## monoclinic Ac(CN₂)Cl [P2₁/m, No. 11]
DFT-r2SCAN results
r²SCAN bandgap excluding SOC: 4.31 eV

## tetragonal Zr₂TiPtN [P4/mmm, No. 123]
DFT-r2SCAN results
magnetic moment per atom: 0.15 μB per atom

## monoclinic Na₂UGeSe₄ [P2/m, No. 10]
r²SCAN+rVV10 shifted to the HSE06 gap results
index of refraction at 589 nm almost perpendicular to the ab-plane: 2.65
real part of the refractive index at 589 nm with the electric field 4° off the a axis: 3.05
refractive index at 589 nm for light polarized along b: 3.25

## orthorhombic ordered Sb₂Se₁.₅S₁.₅ [Pmc2₁, No. 26]
r²SCAN + spin-orbit coupling results
hole-band spin splitting: 11 meV
spin-orbit-induced spin splitting in the conduction band: 33 meV
k-linear conduction-band spin-splitting coefficient: 0.45 eV Å